Simulation summary

formula; symmetry; method; E_form [eV per atom]
MnAu5; P-62m; DFT-r2SCAN; -0.14
Ba3CaOs2O9; P-3m1; DFT-r2SCAN; -2.40